Computed values

| formula | space group | case | method | result |
|---|---|---|---|---|
| BaNbP₂O₈ | C2/m, No. 12 | +2.25% axial strain in the [100] direction | PBEsol | strain energy Es 1.250 meV/atom; uniaxial tensile stress (negative in compression) 0.959 GPa |
| Al3NP2 | P-4m2 | -1.5% uniaxial strain along [001] | PBEsol | strain energy Es 0.833 meV/atom; uniaxial tensile stress (negative in compression) -1.040 GPa |
| Cd₃ZnS₃Te | P3m1, No. 156 | biaxial ε∥ = -3%, (0001) plane | LDA | strain energy Es 13.89 meV/atom; average in-plane stress (tensile positive) -3.061 GPa |
| NaLuS₂ (sodium lutetium sulfide) | R-3m, No. 166 | biaxial ε∥ = -1.5%, (0001) plane | AM05 | strain energy Es 3.985 meV/atom; average in-plane stress (tensile positive) -1.972 GPa |
| Hg₃SSe₂ | P3m1, No. 156 | -2.4% axial strain in the [11-20] direction | Stillinger-Weber (force field) | strain energy Es 2.850 meV/atom; uniaxial tensile stress (negative in compression) -1.389 GPa |
| AlBN₂ | Pmn2₁, No. 31 | biaxial ε∥ = -1.5%, (001) plane | PET-MAD-S 1.6+D3(BJ) (machine-learned potential) | strain energy Es 6.914 meV/atom; average in-plane stress (tensile positive) -9.528 GPa |
| SrY₂F₈ (strontium yttrium fluoride) | C2/m, No. 12 | -0.5% axial strain in the [001] direction | PBEsol | strain energy Es 0.138 meV/atom; uniaxial tensile stress (negative in compression) -0.682 GPa |
| 2H-WSe₂ | - | biaxial ε∥ = +2.25%, (0001) plane | GFN1-xTB (tight binding) | strain energy Es 11.58 meV/atom; average in-plane stress (tensile positive) 4.198 GPa |
| Y2ScInN4 | Cmmm | +2.4% biaxial strain in the (001) plane, other dimensions held | PET-OMat-S (machine-learned potential) | strain energy Es 17.98 meV/atom; average in-plane stress (tensile positive) 8.410 GPa |
| InGaAl2N4 | R-3m | +1% biaxial strain in the (0001) plane | PBEsol | strain energy Es 3.260 meV/atom; average in-plane stress (tensile positive) 5.448 GPa |
| Zn₃HgW₂O₈ (zinc mercury tungsten oxide) | P1, No. 1 | +2.4% axial strain in the [001] direction | PBEsol | strain energy Es 1.384 meV/atom; uniaxial tensile stress (negative in compression) 1.308 GPa |
| Ga₂Te₅ (gallium telluride) | I4/m, No. 87 | shear strain of +3.6% between the [001] and [110] directions | r2SCAN | strain energy Es 2.106 meV/atom; shear stress σs 0.574 GPa |
| MgCdO₂ (magnesium cadmium oxide) | R3m, No. 160 | biaxial ε∥ = +2.4%, (0001) plane | r2SCAN | strain energy Es 8.172 meV/atom; average in-plane stress (tensile positive) 3.945 GPa |
| HfSiC₂ | Pmc2₁, No. 26 | -3.6% biaxial strain parallel to (001), zero out-of-plane strain | PBEsol | strain energy Es 53.89 meV/atom; average in-plane stress (tensile positive) -20.63 GPa |
| intermetallic Pt₂Cu₅Ni | I4/mmm, No. 139 | biaxial ε∥ = +1%, (100) plane | BEEF-vdW | strain energy Es 1.815 meV/atom; average in-plane stress (tensile positive) 2.385 GPa |
| In₃BN₃P | P3m1, No. 156 | biaxial ε∥ = -2%, (11-20) plane | PBEsol | strain energy Es 10.15 meV/atom; average in-plane stress (tensile positive) -5.598 GPa |
| rocksaline MgMoN₂ | - | biaxial ε∥ = +4.5%, (10-10) plane | PET-OMAD-S (machine-learned potential) | strain energy Es 61.42 meV/atom; average in-plane stress (tensile positive) 20.99 GPa |
| intermetallic Ta₄Nb₃ | P6/mmm, No. 191 | biaxial ε∥ = -3.6%, (0001) plane | MACE-MPA-0 (machine-learned potential) | strain energy Es 64.20 meV/atom; average in-plane stress (tensile positive) -16.59 GPa |
| Sb₂S₂Te | R-3m, No. 166 | biaxial ε∥ = -0.75%, (0001) plane | PET-OMAD-S+D3(BJ) (machine-learned potential) | strain energy Es 0.502 meV/atom; average in-plane stress (tensile positive) -0.447 GPa |
| Ga₂AlNP₂ | I-4m2, No. 119 | biaxial ε∥ = -2.4%, (001) plane | r2SCAN | strain energy Es 11.18 meV/atom; average in-plane stress (tensile positive) -4.438 GPa |
| InAlBP₃ | Cm, No. 8 | +1.2% axial strain in the [010] direction | PBEsol+D3 | strain energy Es 1.143 meV/atom; uniaxial tensile stress (negative in compression) 1.627 GPa |
| intermetallic Y₂RuNiZn | Imm2, No. 44 | biaxial ε∥ = +1%, (001) plane | MACE-MPA-0 (machine-learned potential) | strain energy Es 1.555 meV/atom; average in-plane stress (tensile positive) 1.254 GPa |
| MgZn₂S₂Se | I-4m2, No. 119 | shear strain of +2.25% between the [110] and [001] directions | PBEsol | strain energy Es 1.208 meV/atom; shear stress σs 0.801 GPa |
| CaPtN (calcium platinum nitride) | P4₂/mmc, No. 131 | +4.5% biaxial strain parallel to (110), zero out-of-plane strain | PET-MAD-S 1.6 (machine-learned potential) | strain energy Es 43.29 meV/atom; average in-plane stress (tensile positive) 8.276 GPa |
| In₆As₅N | P31m, No. 157 | biaxial ε∥ = +0.5%, (10-10) plane | r²SCAN+D4 | strain energy Es 0.429 meV/atom; average in-plane stress (tensile positive) 0.579 GPa |
| Mg₂Pb₃S₅ (magnesium lead sulfide) | R-3m, No. 166 | -1% axial strain in the [1-100] direction | PBEsol | strain energy Es 0.490 meV/atom; uniaxial tensile stress (negative in compression) -0.702 GPa |
| KLuSe₂ (potassium lutetium selenide) | P-3m1, No. 164 | biaxial ε∥ = +2%, (10-10) plane | PBEsol | strain energy Es 5.567 meV/atom; average in-plane stress (tensile positive) 1.579 GPa |
| rhombohedral Al4C3 | R-3m | -4.5% uniaxial strain along [1-100] | PBEsol | strain energy Es 21.72 meV/atom; uniaxial tensile stress (negative in compression) -13.32 GPa |
| NaLuO₂ (sodium lutetium oxide) | P6₃/mmc, No. 194 | +1% axial strain in the [1-100] direction | r2SCAN | strain energy Es 0.950 meV/atom; uniaxial tensile stress (negative in compression) 2.294 GPa |
| rock-salt SrO | Fm-3m, No. 225 | shear strain of +3.6% between the [001] and [110] directions | rigid-ion Morse (force field) | strain energy Es 1.957 meV/atom; shear stress σs 1.024 GPa |
| SrCdBiF (strontium cadmium bismuth fluoride) | P4/nmm, No. 129 | +1% axial strain in the [110] direction | r2SCAN | strain energy Es 0.309 meV/atom; uniaxial tensile stress (negative in compression) 0.401 GPa |
| beta-MoSi₂ | P6₂22, No. 180 | biaxial ε∥ = +1.2%, (10-10) plane | r2SCAN | strain energy Es 6.109 meV/atom; average in-plane stress (tensile positive) 6.007 GPa |